According to HSE06 on r²SCAN geometries, an O atom (bonded to 2 In and 1 Zn; 2.88 Å from the defect) at an O vacancy (charge 0; the missing O was bonded to 2 In and 1 Ga; nearest metals In at 1.7 Å, In at 1.8 Å, Ga at 2.4 Å, Ga at 3.5 Å and In at 3.7 Å) in amorphous InGaZnO4 (cooled at 270 K/ps) (remark: such values missed their lab check; a learned potential made the glass; includes a lasting rearrangement of the glass) has a C_Q(¹⁷O) of -5.92 MHz.